Simulation summary

compound & case & method & remark & result \\
\hline
Si(110), with one H on each top Si atom & band of the symmetric Hf-Cl stretch of Cl bonded to Hf (one mode per cell) at the reacting site after the step Si-H* + HfCl4 → Si-HfCl3* + HCl, 1.3 nm² cell & PBEsol & the product may have lower forms & mean length of the stretching bonds 2.297 Å \\
a-SiO$_{2}$ with 4.1 surface OH sites per nm² & band of the O-H stretch of hydrogen-bonded OH bonded to Si (the 3rd highest in wavenumber of 3 such; one mode per cell) at the reacting site before the step O-H* + SiMe3Cl → O-SiMe3* + HCl, 1.5 nm² cell & r2SCAN+rVV10 & one small patch, and a learned potential made the glass & mean length of the stretching bonds 0.974 Å; Cartesian force constant between the bond's two atoms (along the bond) 42.7 eV/Å²; hydrogen-bond length from H to O 1.70 Å \\